We ran DFT-HSE06 on Li3Pd2Sb (space group I41/amd, tetragonal) and found that its theoretical band gap is 0.0 eV.